DFT results

Crystal	Space group	Case	Functional	Remark	Result
amorphous In-Ga-Zn oxide (In:Ga:Zn = 10:1:1)	-	O atom (bonded to 4 In; 2.46 Å from the defect) at an O vacancy holding one H (charge +1; as H on metal; the missing O was bonded to 3 In and 1 Zn; nearest metals In at 2.2 Å, In at 2.3 Å, Zn at 2.7 Å, In at 2.7 Å and Zn at 3.6 Å)	r²SCAN	such values missed their lab check; a learned potential made the glass; the sign means little, as η is near 1	oxygen-17 quadrupolar coupling C_Q -2.88 MHz; asymmetry parameter of the nuclear quadrupole interaction 0.97
amorphous InGaZnO<sub>4</sub> with 6.9 OH/nm²	-	band of the antisymmetric C-H stretch of CH3 bonded to C (6 modes per cell) at the reacting site after the step O-H* + Si(OEt)4 → O-Si(OEt)3* + EtOH, supercell cross-section 1.2 nm²	r2SCAN+rVV10	such values missed their lab check in r2SCAN+rVV10; one small patch, and a learned potential made the glass; the product may have lower forms	minimum harmonic wavenumber among the band's modes 3080 1/cm; highest harmonic frequency in the band 3104 1/cm
OH-terminated β-Ga<sub>2</sub>O<sub>3</sub>(010) with 5.8 terminal and 5.8 bridging hydroxyls per nm²	-	C atom (in C2H5Ga; bonded to 2 H, C and Ga) of the adsorbed product of the step O-H* + O-GaEt2* → (O)2GaEt* + C2H6 (earlier: GaEt3 binds at O-H and loses Et as C2H6), adsorbed at an areal density of 0.73/nm²	r2SCAN on r2SCAN+rVV10 geometries	the product may have lower forms	ground-state q<sub>Bader</sub>(C) -0.34 e; Bader charge of C with the core hole (hole charge included) -1.20 e; increase in the adsorbate's Bader electron population with the core hole (an overestimate of the charge transfer) 0.21
hydroxylated (-111) surface of monoclinic ZrO<sub>2</sub> with 4.5 bridging OH groups per nm²	-	N atom (bonded to 3 C; one of 2 alike) of intact adsorbed 1,3-dimethylimidazol-2-ylidene, adsorbed at an areal density of 0.75/nm²	r2SCAN ΔSCF on r2SCAN+rVV10 geometries	its lab check passed, but had no case like this; a bond of the surface opens	N 1s BE (vs. E<sub>vac</sub> of the adsorbate-free surface, one-point calibration to experiment) 405.81 eV
a single Sn adatom on Si(111), with one Cl on each top Si atom	-	-	GGA-PBEsol	the same calculation in r2SCAN+rVV10 missed its lab check on metal adatoms; the adatom is metastable, as it's lower once it enters or rearranges the surface	adsorption energy relative to the free atom (negative = bound) -1.392 eV
substitutional Co_Si at the coincidence-site interface of C54-structure TiSi<sub>2</sub>(001) with TiN(111) terminated by Ti	-	substituting on the most compressed Si site, one solute atom per 1.38 nm², matched at 7:19 surface cells, rotated by 4.2°, TiN strained by -3.1% and -3.6%, with a the shortest axis and c the longest	r²SCAN	not checked against measurements; an idealized interface, with no sites tried inside the TiN; may depend strongly on the coverage; the host has moments that may be an artifact; the interface was relaxed in a higher electronic state	segregation energy relative to a substitutional site in bulk TiSi<sub>2</sub> (negative = favorable segregation) -0.31 eV
Si-substituted AlSb (F-43m, 3.12% Si occupancy on the Al site, 5.4×10²⁰ cm⁻³)	-	non-SOC calculation, ordered array of charge-neutral dopants, undoped r2SCAN+rVV10 cell parameters	HSE06 on r2SCAN geometries	not checked against measurements; the conduction band edge is ill-defined	doping-induced shift of the lowest level of the split conduction band edge (minority spin) -0.118 eV; share of the minority-spin CBM spectral weight carried by the lowest split level 45 %; energy shift on doping of the second-lowest component of the split conduction band minimum in the minority-spin channel 0.049 eV; spectral weight of the 2nd-lowest sublevel of the split CB edge for minority spin 52 %
CrSi2	P6222	C40 structure, in shear on (11-21) along [1-100], other stresses relaxed	r²SCAN	not checked against measurements	engineering shear strain at peak shear stress 21 %
rhombohedral TiBaO<sub>3</sub>	R3m	Sb replacing Ti (SbTi)	DD-RSH-CAM	this method missed its lab check on levels	ZPL energy for hole capture by the 0 charge state 3.78 eV; Franck–Condon shift for hole capture at charge 0 1.12 eV; mean phonon energy ħω for hole capture at q = 0 81 meV; lower bound on the electron–phonon coupling strength (Huang–Rhys S) for hole capture at defect charge 0 13.9; crossing-point barrier for nonradiative multiphonon hole capture by the center in charge state 0 1.57 eV; photoluminescence peak energy for radiative recombination of a valence-band hole with the defect in charge state 0 2.66 eV
first transition state in the aqueous cleavage of the Si-N bond of Si(OH)3-NHSi(OH)3 (a cluster model of silicon nitride) by two HF	-	3 further explicit waters, etchant at 1 mol/L, its parts already together, associative path; at this point: Si-F forms and 2 H transfers	B3LYP-D4/C-PCM	-	d(Si–N) for the bond to the leaving group 1.873 Å; imaginary frequency (absolute value) 214 1/cm; silicon–fluorine separation along the forming bond 2.309 Å; bond angle between the attacking and departing groups 171 °
single Ti adatom at a close-packed step of Ni(100)	-	-	transition-state theory on r2SCAN+rVV10 with RPBE's prefactor	this method missed its lab check on barriers	terrace site-to-site jump frequency per path at 25 °C 6400 s⁻¹; terrace site-to-site jump frequency per path at 100 °C 350000 s⁻¹; terrace site-to-site jump frequency per path at 250 °C 3.4e+07 s⁻¹; terrace site-to-site jump frequency per path at 400 °C 4.3e+08 s⁻¹
reaction SiH3Cl* → SiH3* + Cl* on Si-terminated IrSi(011) (axes b < a < c) precovered with 2.5 CH2CHCH2 per nm²	-	cell cross-section 1.57 nm^2	RPBE//rev-vdW-DF2	the saddle has no imaginary mode on a rigid slab; the layer rearranges into a higher form than its reference, and a lower one may exist; the saddle is mainly another motion than the bond's breaking; further bonds break past the saddle	reverse activation energy relative to the separately adsorbed products 1.97 eV; TS energy vs. gas-phase reactant 1.16 eV